Computed values

Compound	Space group	Case	Theory	Remark	Result
N-doped InP (F-43m, 3.1×10²⁰ cm⁻³, 1.56% of P sites substituted)	-	ordered neutral dopants, r2SCAN+rVV10 lattice parameters of the pristine host, spin-orbit coupling neglected	r2SCAN	the same calculation in HSE06 missed its lab check	theoretical change in the band gap on doping (between the host-like band edges) -0.268 eV
hafnium zirconate	Pc, no. 7	substitutional W on the Hf site complexed with H at an interstitial site, total spin moment of 2 μB in the -1 charge state and 1 μB in the -2 charge state, with a metastable structure in the -1 charge state	DD-r2SCAN	the host also self-traps holes; such values missed their lab check	emission width at 0 K (hole capture at charge -2) 0.48 eV
elementary step Ir(CH$_{3}$C(O)CHC(CH$_{2}$)O)(C$_{2}$H$_{4}$)$_{2}$* → Ir(C$_{2}$H$_{4}$)$_{2}$* + CH$_{3}$C(O)CHC(CH$_{2}$)O* over the Ir(100) slab	-	-	rev-vdW-DF2	this method missed its lab check; a bond is so stretched that an adsorbate may be little more than its pieces; the barrier may be too low, as DFT didn't follow the whole path	activation barrier from the adsorbed reactant 0.21 eV
CoCl2(10-14) with one added CoCl2 unit	-	reaction Co* + Cl* + HCOOH(g) → Co(HCOO)* + HCl(g) at the added Co atom (originally bonded to 4 Cl), 1.49 nm² cell	rev-vdW-DF2//r2SCAN+rVV10	not checked against measurements; its electronic state is in doubt	reaction energy of the ligand's uptake -0.12 eV